DFT results

- H-Si(NH)-O-Si-Cl dimer structure: r²SCAN ΔSCF with a full core hole N 1s BE shift -1.16 eV, shift in 2p binding energy of the Si atom on the left 1.31 eV
- H–Si(O)–NH–Si(O)–F dimers at +2% strain: VASP (PBE, initial state) N 1s BE shift -0.33 eV
- F-Si-O-Si(NH)-NH2 dimer structure at an applied strain of −1%: r²SCAN ΔSCF with a full core hole N 1s BE shift 0.21 eV, shift in 2p binding energy of the Si atom on the left 2.02 eV
- oxygen-bridged silicon dimer terminated by NC– (left) and –H (right) at a strain of +1.5%: r²SCAN ΔSCF with a full core hole N 1s BE shift -0.95 eV, shift in 2p binding energy of the Si atom on the left 1.47 eV